DFT-r2SCAN gives Si on Hf's site next to Ti on Hf's site in monoclinic HfO2 (P21/c) a binding energy (positive if they attract) (Si_Hf(+1) + Ti_Hf(0) → Si_Hf–Ti_Hf(+1)) of 0.36 eV, a binding energy (positive if they attract) (Si_Hf(0) + Ti_Hf(0) → Si_Hf–Ti_Hf(0)) of 0.27 eV, a binding energy (positive if they attract) (Si_Hf(0) + Ti_Hf(-1) → Si_Hf–Ti_Hf(-1)) of 0.31 eV and a binding energy (positive if they attract) (Si_Hf(-1) + Ti_Hf(-1) → Si_Hf–Ti_Hf(-2)) of 0.17 eV.